Calculated properties

r²SCAN predicts that TiNbCAs in #186 has an elastic constant (C11) of 340 GPa, an elastic constant (C12) of 108 GPa, an elastic constant (C13) of 135 GPa, an elastic constant (C33) of 364 GPa and an elastic constant (C44) of 176 GPa.
r2SCAN+rVV10 gives Mn2IrS6 in #2 an elastic constant (C45) of -0.1 GPa, an elastic constant (C46) of 0.0 GPa and an elastic constant (C56) of 21.8 GPa.
r²SCAN gives rock-salt CeN an elastic constant (C11) of 236 GPa, an elastic constant (C12) of 65.7 GPa and an elastic constant (C44) of 76.1 GPa.
r2SCAN+rVV10 predicts that Cs2SiSe2S in #12 has an elastic constant (C44) of 5.2 GPa, an elastic constant (C55) of 10.2 GPa, an elastic constant (C66) of 2.4 GPa, an elastic constant (C15) of 6.0 GPa, an elastic constant (C25) of -0.7 GPa and an elastic constant (C35) of -2.2 GPa.
r2SCAN+rVV10 gives La3YBi2 in P-4m2 an elastic constant (C11) of 77.9 GPa, an elastic constant (C12) of 43.6 GPa, an elastic constant (C13) of 31.3 GPa, an elastic constant (C33) of 98.8 GPa, an elastic constant (C44) of 20.9 GPa and an elastic constant (C66) of 39.3 GPa.
r2SCAN+rVV10 predicts that NiSiSe3 in #12 has an elastic constant (C11) of 32.8 GPa, an elastic constant (C12) of 10.4 GPa, an elastic constant (C13) of 14.7 GPa, an elastic constant (C22) of 165 GPa, an elastic constant (C23) of 11.5 GPa and an elastic constant (C33) of 23.8 GPa.
r²SCAN gives VMnRuIr in #216 an elastic constant (C11) of 361 GPa, an elastic constant (C12) of 189 GPa and an elastic constant (C44) of 137 GPa.
r²SCAN gives Tl6UO6 in #148 an elastic constant (C11) of 47.0 GPa, an elastic constant (C12) of 18.5 GPa, an elastic constant (C13) of 17.4 GPa, an elastic constant (C33) of 43.3 GPa, an elastic constant (C44) of 10.7 GPa and an elastic constant (C14) of -0.9 GPa.
r2SCAN+rVV10 predicts that Ca4Bi2O in #11 has an elastic constant (C11) of 61.6 GPa, an elastic constant (C12) of 14.7 GPa, an elastic constant (C13) of 22.6 GPa, an elastic constant (C22) of 61.2 GPa, an elastic constant (C23) of 17.2 GPa and an elastic constant (C33) of 86.1 GPa.
r²SCAN predicts that fluorite-type ScH2 in #225 has an elastic constant (C11) of 178 GPa, an elastic constant (C12) of 63.0 GPa and an elastic constant (C44) of 86.5 GPa.
r²SCAN predicts that CuPO3F in P-1 has an elastic constant (C45) of -1.8 GPa, an elastic constant (C46) of 0.4 GPa and an elastic constant (C56) of -5.6 GPa.
r2SCAN+rVV10 gives SrPdSb in #194 an elastic constant (C11) of 123 GPa, an elastic constant (C12) of 84.6 GPa, an elastic constant (C13) of 33.2 GPa, an elastic constant (C33) of 67.6 GPa and an elastic constant (C44) of 26.1 GPa.
r²SCAN predicts that Cs2HgB9Se9 in #2 has an elastic constant (C44) of 4.8 GPa, an elastic constant (C55) of 8.3 GPa, an elastic constant (C66) of 5.1 GPa, an elastic constant (C14) of 2.2 GPa, an elastic constant (C15) of -2.3 GPa and an elastic constant (C16) of 0.6 GPa.
r²SCAN predicts that La2TiRh4Ge3 in #115 has an elastic constant (C11) of 196 GPa, an elastic constant (C12) of 110 GPa, an elastic constant (C13) of 112 GPa, an elastic constant (C33) of 186 GPa, an elastic constant (C44) of 40.9 GPa and an elastic constant (C66) of 58.3 GPa.
r²SCAN predicts that V3W2 in #12 has an elastic constant (C46) of -19.1 GPa.
r²SCAN predicts that La5GeSi2 in #140 has an elastic constant (C11) of 106 GPa, an elastic constant (C12) of 38.9 GPa, an elastic constant (C13) of 35.5 GPa, an elastic constant (C33) of 63.4 GPa, an elastic constant (C44) of 29.1 GPa and an elastic constant (C66) of 31.3 GPa.
r²SCAN predicts that Hf2ZrO in #9 has an elastic constant (C11) of 243 GPa, an elastic constant (C12) of 114 GPa, an elastic constant (C13) of 97.2 GPa, an elastic constant (C22) of 245 GPa, an elastic constant (C23) of 95.9 GPa and an elastic constant (C33) of 263 GPa.
r²SCAN gives TiO2 in P3121 an elastic constant (C11) of 25.5 GPa, an elastic constant (C12) of 2.2 GPa, an elastic constant (C13) of -4.3 GPa, an elastic constant (C33) of 28.0 GPa, an elastic constant (C44) of 13.0 GPa and an elastic constant (C14) of -8.2 GPa.
r2SCAN+U predicts that VMoO5 in Cm has an elastic constant (C44) of 47.9 GPa, an elastic constant (C55) of 51.1 GPa, an elastic constant (C66) of 55.7 GPa, an elastic constant (C15) of -33.2 GPa, an elastic constant (C25) of 11.6 GPa and an elastic constant (C35) of -33.5 GPa.
r2SCAN+rVV10 gives AuPSe in #29 an elastic constant (C11) of 35.2 GPa, an elastic constant (C12) of 23.8 GPa, an elastic constant (C13) of 32.1 GPa, an elastic constant (C22) of 183 GPa, an elastic constant (C23) of 26.6 GPa and an elastic constant (C33) of 157 GPa.
r2SCAN+U gives clinopyroxene NaGe2VO6 an elastic constant (C44) of 56.5 GPa, an elastic constant (C55) of 28.2 GPa, an elastic constant (C66) of 74.7 GPa, an elastic constant (C15) of 23.4 GPa, an elastic constant (C25) of 17.5 GPa and an elastic constant (C35) of 18.7 GPa.
r2SCAN+rVV10 gives Y6Sn2SbSe3 in #12 an elastic constant (C11) of 152 GPa, an elastic constant (C12) of 27.1 GPa, an elastic constant (C13) of 22.8 GPa, an elastic constant (C22) of 113 GPa, an elastic constant (C23) of 59.2 GPa and an elastic constant (C33) of 120 GPa.
r²SCAN predicts that ScAgAlSn in #47 has an elastic constant (C44) of 56.4 GPa, an elastic constant (C55) of 47.1 GPa and an elastic constant (C66) of 52.1 GPa.
r2SCAN+rVV10 predicts that LaAgSnTe3 in #11 has an elastic constant (C11) of 54.0 GPa, an elastic constant (C12) of 30.4 GPa, an elastic constant (C13) of 26.3 GPa, an elastic constant (C22) of 82.4 GPa, an elastic constant (C23) of 23.7 GPa and an elastic constant (C33) of 75.0 GPa.